Calculated properties

Formula; Symmetry; Functional; Remark; Result
LiCa2CuO4; P4/mmm; N12; without LO-TO splitting; highest zone-center phonon 635 cm⁻¹
SmOBr; R-3m; GGA-PBEsol; -; magnetic moment 1.67 μB per atom